Simulation summary

## zinc-blende ZnS, interstitial iron (Fe_{i})
HSE results
distance from the Fe atom to its nearest neighbour, S (charge +2): 2.32 Å
distance from the Fe atom to its nearest neighbour, S (charge +1): 2.33 Å
distance from the Fe atom to its nearest neighbour, S (charge 0): 2.22 Å